Simulation summary

We ran DFT-PBE on C14 HfFe2 (space group P63/mmc) (+0.75% uniaxial strain along [0001]) and found that its average strain perpendicular to the loading direction is -0.198 %.
We ran DFT-PBEsol on 2H-AlP (+2% uniaxial strain along [11-20]) and found that its average strain perpendicular to the loading direction is -0.537 %.
We ran DFT-PBEsol on Al8 Fe4 Th1 (space group I4/mmm) (-0.75% uniaxial strain along [110]) and found that its average strain perpendicular to the loading direction is 0.173 %.
We ran DFT-PBE on Bi3 In5 (space group I4/mcm) (-1.5% uniaxial strain along [110]) and found that its average strain perpendicular to the loading direction is 0.696 %.
We ran DFT-PBEsol on ordered Mg0.5Zn0.5O (space group R-3m) (-1.5% uniaxial strain along [0001]) and found that its average strain perpendicular to the loading direction is 0.369 %.
When Fe1 Se1 (space group P63/mmc) (+0.75% uniaxial strain along [1-100]) is calculated with DFT-PBEsol, the average strain perpendicular to the loading direction is -0.237 %.
When ordered PbS0.2Se0.2Te0.6 (space group I4mm) (+0.8% uniaxial strain along [001]) is calculated with DFT-PBE, the average strain perpendicular to the loading direction is -0.077 %.
When Ag1 Sb1 Se2 (space group P4/mmm) (+1.5% uniaxial strain along [110]) is calculated with DFT-r2SCAN, the average strain perpendicular to the loading direction is -0.322 %.
When C2 Si1 Ti1 (space group P63mc) (-1.6% uniaxial strain along [0001]) is calculated with DFT-PBEsol, the average strain perpendicular to the loading direction is 0.455 %.
We ran DFT-PBE on Hf1 Li2 O6 W1 (space group R3) (-1.5% uniaxial strain along [0001]) and found that its average strain perpendicular to the loading direction is 0.453 %.
When TaNbCN (space group P3m1) (-1.5% uniaxial strain along [0001]) is calculated with DFT-PBEsol, the average strain perpendicular to the loading direction is 0.756 %.
We ran DFT-PBE on Sr3CrN3 (space group P63/m) (+2% uniaxial strain along [0001]) and found that its average strain perpendicular to the loading direction is -0.761 %.
When BiSbS3 (space group R3m) (+1.5% uniaxial strain along [1-100]) is calculated with PBE+D3(BJ), the average strain perpendicular to the loading direction is -0.491 %.
We ran DFT-PBEsol on Hf1 Si2 Ta1 (space group R-3m) (+1% uniaxial strain along [11-20]) and found that its average strain perpendicular to the loading direction is -0.397 %.
We ran DFT-PBE on hexagonal WN (space group P-6m2) (+2.4% uniaxial strain along [1-100]) and found that its average strain perpendicular to the loading direction is -0.557 %.
We ran DFT-PBEsol on Ge5 Sn1 (space group I-4m2) (-0.75% uniaxial strain along [001]) and found that its average strain perpendicular to the loading direction is 0.226 %.
We ran DFT-PBE on InAlO3 (space group R3m) (+1.6% uniaxial strain along [0001]) and found that its average strain perpendicular to the loading direction is -0.434 %.
When Ge1 Sb1 Sc1 Te4 (space group I-4m2) (+0.75% uniaxial strain along [001]) is calculated with DFT-PBE, the average strain perpendicular to the loading direction is -0.051 %.
When ordered CuIn0.5Al0.5O2 (space group C2/m) (-1% uniaxial strain along [100]) is calculated with DFT-PBEsol (remark: doubtful), the average strain perpendicular to the loading direction is 0.326 %.
We ran rev-vdW-DF2 on Mo1 S1 Te3 Ti1 (space group P3m1) (-0.75% uniaxial strain along [0001]) and found that its average strain perpendicular to the loading direction is 0.067 %.
We ran PBE+D3(BJ) on Se (space group P3121) (+1% uniaxial strain along [11-20]) and found that its average strain perpendicular to the loading direction is -0.229 %.
When ordered Ta0.5Nb0.5Co3 (space group P4/mmm) (+0.8% uniaxial strain along [001]) is calculated with DFT-PBE, the average strain perpendicular to the loading direction is -0.248 %.
We ran DFT-PBEsol on O6 Ru1 Sr2 Zr1 (space group P4/mmm) (-1% uniaxial strain along [001]) and found that its average strain perpendicular to the loading direction is 0.242 %.
When C1 Ge1 Si2 (space group R3m) (-0.75% uniaxial strain along [11-20]) is calculated with DFT-PBE, the average strain perpendicular to the loading direction is 0.070 %.
We ran DFT-PBE on Ge1 Si1 W1 (space group I4mm) (-2.4% uniaxial strain along [110]) and found that its average strain perpendicular to the loading direction is 0.379 %.
We ran DFT-PBE on BiFeO2S (space group P4mm) (+3% uniaxial strain along [110]) and found that its average strain perpendicular to the loading direction is -0.719 %.
When Cu2H2OS (space group Pm) (-2.4% uniaxial strain along [010]) is calculated with DFT-PBE, the average strain perpendicular to the loading direction is 1.117 %.
We ran DFT-r2SCAN on Cd2Zn3S3Se2 (space group R3m) (-1.5% uniaxial strain along [0001]) and found that its average strain perpendicular to the loading direction is 0.460 %.
We ran rev-vdW-DF2 on ordered W0.25Mo0.75STe (space group P3m1) (-1.5% uniaxial strain along [11-20]) and found that its average strain perpendicular to the loading direction is 0.295 %.
We ran DFT-PBE on ZrNbN2 (space group P4/mmm) (-2% uniaxial strain along [110]) and found that its average strain perpendicular to the loading direction is 0.357 %.
When S4 Sn1 V1 (space group P-3m1) (-1% uniaxial strain along [1-100]) is calculated with PBE+D3(BJ), the average strain perpendicular to the loading direction is 0.284 %.
We ran DFT-PBE on ordered In0.25Ga0.25Al0.5P (space group P-42m) (-1.2% uniaxial strain along [001]) and found that its average strain perpendicular to the loading direction is 0.390 %.